First-principles data

1. TaSi2C2Sn (space group P3m1), (11-20) surface, 9.3 Å film: r²SCAN average DOS within approximately ±0.2 eV of the Fermi level 0.244 states/eV per atom
2. Al (space group Fm-3m), (111) surface, 11.5 Å film: RPBE+D3 average DOS within approximately ±0.2 eV of the Fermi level 0.432 states/eV per atom
3. KNi2Se2 (101) (space group I4/mmm), 3.7 Å thick film: PBEsol average DOS within approximately ±0.2 eV of the Fermi level 0.811 states/eV per atom
4. Ta2VC3 (space group Immm): optB88-vdW average DOS within approximately ±0.2 eV of the Fermi level 0.436 states/eV per atom
5. Co2NiSi6 (101) (space group I4/mmm), 7.4 Å thick film: PBEsol average DOS within approximately ±0.2 eV of the Fermi level 0.460 states/eV per atom
6. θ-Al2Cu (space group I4/mcm), (101) surface, 11.3 Å film: PBEsol average DOS within approximately ±0.2 eV of the Fermi level 0.378 states/eV per atom
7. In2SbBi (010) (space group P21/m), 9.7 Å thick film: LDA (remark: doubtful) average DOS within approximately ±0.2 eV of the Fermi level 0.364 states/eV per atom
8. lanthanum diiodide (LaI2) (space group I4/mmm): PBE+D3(BJ) average DOS within approximately ±0.2 eV of the Fermi level 0.387 states/eV per atom, average band velocity magnitude at E_F 4.501 10⁵ m/s
9. C49 hafnium disilicide (001) (space group Cmcm), 3.6 Å thick film: PBEsol (remark: doubtful) average DOS within approximately ±0.2 eV of the Fermi level 0.618 states/eV per atom
10. CoSi2, (111) film, about 12 Å thick, with Ti for the outermost Si: revPBE (remark: doubtful) average DOS within approximately ±0.2 eV of the Fermi level 0.772 states/eV per atom
11. BaCoFeAs2 (100) (space group I-4m2), 7.7 Å thick film: BLYP (remark: doubtful) average DOS within approximately ±0.2 eV of the Fermi level 0.690 states/eV per atom
12. NbZn3, (111) film, approx. thickness 9 Å, Ir instead of the outermost Zn: PBE average DOS within approximately ±0.2 eV of the Fermi level 0.723 states/eV per atom
13. MgAg2 (space group Immm), (001) surface, 17.7 Å film: PBE average DOS within approximately ±0.2 eV of the Fermi level 0.306 states/eV per atom
14. CuAlAsI (space group R3m), sheet, 2 layers: PBE+D4 average DOS within approximately ±0.2 eV of the Fermi level 0.352 states/eV per atom
15. RhSi (space group P21/c), (001) surface, 7.7 Å film: PBEsol average DOS within approximately ±0.2 eV of the Fermi level 0.397 states/eV per atom
16. CoCu (100) (space group C2/m), 8.2 Å thick film: PBE average DOS within approximately ±0.2 eV of the Fermi level 0.880 states/eV per atom, spin polarization near E_F -61.49 %, maximum site-projected spin moment 1.721 μ_B